| Compound | Space group | Functional | Remark | Energy of mixing from HfZrNb2Sn2 and HfZrTa2Sn2 in the I4mm structure [meV/atom] |
|---|---|---|---|---|
| Hf2Zr2Ta3NbSn4 | C2 | PET-OMat-S (machine-learned potential) | doubtful: the cell and its end members may not have kept one structure | -0.578 |